{"formula": "Na2GeO3", "sg": "Cmc21", "case": "Ga substituting for Ge, 1 in 6", "xc": "DFT-LDA", "total spin moment m_s of the cell [Bohr magnetons]": 1, "largest single-site spin moment (m_max) [Bohr magnetons]": 0.364}
{"formula": "SiC", "sg": "I-4m2", "case": "In substituting for Si, under +0.5% of biaxial strain in the (001) plane, 1 in 16", "xc": "DFT-LDA", "remark": "doubtful", "total spin moment m_s of the cell [Bohr magnetons]": 0.000, "largest single-site spin moment (m_max) [Bohr magnetons]": 0.000}
{"formula": "cubic NiN2O6", "sg": "Pa-3, cubic", "case": "P_N, site fraction 1/8", "xc": "r²SCAN", "total spin moment m_s of the cell [Bohr magnetons]": 8, "largest single-site spin moment (m_max) [Bohr magnetons]": 1.696}
{"formula": "SnGeHf2O6", "case": "Nb_Hf in a sheet, site fraction 1/6", "xc": "optB88-vdW", "total spin moment m_s of the cell [Bohr magnetons]": 1, "largest single-site spin moment (m_max) [Bohr magnetons]": 0.585}
{"formula": "rhombohedral ordered Mg0.5Cd0.5Te", "sg": "R3m, rhombohedral", "case": "vanadium on the Cd site, +0.75% biaxial strain in the (0001) plane (cubic {111}), 14.3% V substitution", "xc": "GGA-PBEsol", "total spin moment m_s of the cell [Bohr magnetons]": 3, "largest single-site spin moment (m_max) [Bohr magnetons]": 2.459}
{"formula": "cubic ordered Na0.75Li0.25I", "sg": "P-43m, cubic", "case": "Cd_Li, site fraction 1/4", "xc": "PBEsol+D3(BJ)", "total spin moment m_s of the cell [Bohr magnetons]": 1, "largest single-site spin moment (m_max) [Bohr magnetons]": 0.440}
{"formula": "rhombohedral InGaZnO4 (indium gallium zinc oxide)", "sg": "R3m, rhombohedral", "case": "Cd_Ga, site fraction 1/4", "xc": "DFT-LDA", "remark": "doubtful: the moment doesn't fit the electron count, so bands are partly filled on this k-mesh", "total spin moment m_s of the cell [Bohr magnetons]": 0.788, "largest single-site spin moment (m_max) [Bohr magnetons]": 0.118}
{"formula": "alpha-LiAlO2", "sg": "R-3m, rhombohedral", "case": "neutral Vac_Al, 64 atoms per supercell", "xc": "GGA-PBE", "total spin moment m_s of the cell [Bohr magnetons]": 3, "largest single-site spin moment (m_max) [Bohr magnetons]": 0.367}
{"formula": "brizziite (NaSbO3)", "case": "neutral Vac_Sb, 40 atoms per supercell", "xc": "DFT-LDA", "total spin moment m_s of the cell [Bohr magnetons]": 5, "largest single-site spin moment (m_max) [Bohr magnetons]": 0.751}
{"formula": "YScAl2O6", "sg": "R3", "case": "Hg substituting for Sc, 1 in 4", "xc": "DFT-LDA", "total spin moment m_s of the cell [Bohr magnetons]": 1, "largest single-site spin moment (m_max) [Bohr magnetons]": 0.144}
{"formula": "rhombohedral GaAlO3 (gallium aluminum oxide)", "sg": "R-3, rhombohedral", "case": "Pb_Al, site fraction 1/8", "xc": "DFT-LDA", "total spin moment m_s of the cell [Bohr magnetons]": 0.926, "largest single-site spin moment (m_max) [Bohr magnetons]": 0.230}
{"formula": "W2SSe3", "sg": "P3m1", "case": "Fe substituting for W (next to 6 Se), 25% Fe", "xc": "DFT-LDA", "remark": "doubtful: the moment doesn't fit the electron count, so bands are partly filled on this k-mesh", "total spin moment m_s of the cell [Bohr magnetons]": 1.433, "largest single-site spin moment (m_max) [Bohr magnetons]": 1.417}
{"formula": "WMoO4", "case": "Nb substituting for Mo in a sheet, 1 in 6", "xc": "r²SCAN", "remark": "doubtful: the moment doesn't fit the electron count, so bands are partly filled on this k-mesh", "total spin moment m_s of the cell [Bohr magnetons]": 0.555, "largest single-site spin moment (m_max) [Bohr magnetons]": 0.027}
{"formula": "monoclinic NbS2Cl2", "sg": "C2/m, monoclinic", "case": "neutral Vac_Nb, 30 atoms per supercell", "xc": "HSE", "remark": "doubtful", "total spin moment m_s of the cell [Bohr magnetons]": 1}
{"formula": "Ga2Se2S", "sg": "P1", "case": "As substituting for Se (site 1 of 4), 25% As", "xc": "r²SCAN", "remark": "doubtful: the moment doesn't fit the electron count, so bands are partly filled on this k-mesh", "total spin moment m_s of the cell [Bohr magnetons]": 0.515, "largest single-site spin moment (m_max) [Bohr magnetons]": 0.108}
{"formula": "tetragonal Cu2ZnHfS4 (copper zinc hafnium sulfide)", "sg": "I-4, tetragonal", "case": "neutral Zn_Hf, 32 atoms per supercell", "xc": "GGA-PBEsol", "total spin moment m_s of the cell [Bohr magnetons]": 0.007, "largest single-site spin moment (m_max) [Bohr magnetons]": 0.000}
{"formula": "trigonal Al3PAs2", "sg": "P3m1, trigonal", "case": "Ge_P, biaxially strained by +1.2% in the (0001) plane ({111} in cubic notation), substituted fraction 1/4", "xc": "GGA-PBEsol", "remark": "doubtful", "total spin moment m_s of the cell [Bohr magnetons]": 0.202, "largest single-site spin moment (m_max) [Bohr magnetons]": 0.034}
{"formula": "monoclinic LaAlTa2O8 (lanthanum aluminum tantalum oxide)", "sg": "C2, monoclinic", "case": "neutral Vac_Ta (6-fold site), 36 atoms per supercell", "xc": "r²SCAN", "total spin moment m_s of the cell [Bohr magnetons]": 1, "largest single-site spin moment (m_max) [Bohr magnetons]": 0.145}
{"formula": "Sn3Si3N8", "sg": "P-6", "case": "neutral N vacancy (next to 3 Sn), 28-atom cell", "xc": "BLYP", "remark": "doubtful", "total spin moment m_s of the cell [Bohr magnetons]": 0.981, "largest single-site spin moment (m_max) [Bohr magnetons]": 0.133}
{"formula": "GaVC2", "sg": "P63mc", "case": "Hg substituting for Ga, 25% Hg", "xc": "GGA-PBEsol", "remark": "doubtful", "total spin moment m_s of the cell [Bohr magnetons]": 0.119, "largest single-site spin moment (m_max) [Bohr magnetons]": 0.049}
{"formula": "orthorhombic CaAgPO4", "sg": "Cmcm, orthorhombic", "case": "Hg_Ag, site fraction 1/4", "xc": "GGA-PBEsol", "remark": "doubtful", "total spin moment m_s of the cell [Bohr magnetons]": 0.217, "largest single-site spin moment (m_max) [Bohr magnetons]": 0.086}
{"formula": "orthorhombic Ta2O5 (tantalum oxide)", "sg": "Pbam, orthorhombic", "case": "Ti_Ta, site fraction 1/8", "xc": "HSE", "remark": "doubtful", "total spin moment m_s of the cell [Bohr magnetons]": 0.000, "largest single-site spin moment (m_max) [Bohr magnetons]": 0.001}
{"formula": "trigonal TiSnS2Se2", "sg": "P3m1, trigonal", "case": "neutral Cu_i, 24 atoms per supercell", "xc": "rev-vdW-DF2", "remark": "doubtful: the moment doesn't fit the electron count, so bands are partly filled on this k-mesh", "total spin moment m_s of the cell [Bohr magnetons]": 0.548, "largest single-site spin moment (m_max) [Bohr magnetons]": 0.140}
{"formula": "monoclinic Al4N3P", "sg": "Pm, monoclinic", "case": "neutral Vac_Al (site 1 of 4), biaxial ε_∥ = +1.5%, (001) plane in the ordered lattice's basis, cell size 32 atoms", "xc": "DFT-LDA", "remark": "doubtful: the moment doesn't fit the electron count, so bands are partly filled on this k-mesh", "total spin moment m_s of the cell [Bohr magnetons]": 0.778, "largest single-site spin moment (m_max) [Bohr magnetons]": 0.102}
{"formula": "monoclinic Al4P2AsSb", "sg": "Pm, monoclinic", "case": "Se_As, site fraction 1/4", "xc": "HSE06+D3(BJ)", "remark": "doubtful", "total spin moment m_s of the cell [Bohr magnetons]": 0.000, "largest single-site spin moment (m_max) [Bohr magnetons]": 0.000}
{"formula": "rhombohedral Li2ZrTeO6", "sg": "R3, rhombohedral", "case": "Mn_Li (site 2 of 2), site fraction 1/8", "xc": "GGA-PBE", "remark": "doubtful: the moment doesn't fit the electron count, so bands are partly filled on this k-mesh", "total spin moment m_s of the cell [Bohr magnetons]": 4.888, "largest single-site spin moment (m_max) [Bohr magnetons]": 4.363}
{"formula": "PbO", "case": "neutral Pb vacancy in a sheet, 36-atom cell", "xc": "r²SCAN", "total spin moment m_s of the cell [Bohr magnetons]": 2, "largest single-site spin moment (m_max) [Bohr magnetons]": 0.134}
{"formula": "orthorhombic Ba2SrTi3O9 (barium strontium titanium oxide)", "sg": "Pmm2, orthorhombic", "case": "neutral Vac_Ba, 30 atoms per supercell", "xc": "HSE", "remark": "doubtful", "total spin moment m_s of the cell [Bohr magnetons]": 2}
{"formula": "α-Si3N4", "sg": "P31c", "case": "S substituting for N (site 4 of 4), 1 in 16", "xc": "MS2", "total spin moment m_s of the cell [Bohr magnetons]": 0.908, "largest single-site spin moment (m_max) [Bohr magnetons]": 0.063}
{"formula": "cubic perovskite KMgF3", "sg": "Pm-3m", "case": "Bi substituting for Mg, 1 in 7", "xc": "GGA-PBEsol", "total spin moment m_s of the cell [Bohr magnetons]": 0.998, "largest single-site spin moment (m_max) [Bohr magnetons]": 0.488}
{"formula": "rhombohedral Mg2GaAl3O8 (magnesium gallium aluminum oxide)", "sg": "R-3m, rhombohedral", "case": "neutral Vac_Al, 28 atoms per supercell", "xc": "r²SCAN+D3(BJ)", "total spin moment m_s of the cell [Bohr magnetons]": 3, "largest single-site spin moment (m_max) [Bohr magnetons]": 0.486}
{"formula": "cubic B4SbP3", "sg": "P-43m, cubic", "case": "neutral Vac_B, 32 atoms per supercell", "xc": "PBE+D3", "remark": "doubtful", "total spin moment m_s of the cell [Bohr magnetons]": 0.018, "largest single-site spin moment (m_max) [Bohr magnetons]": 0.001}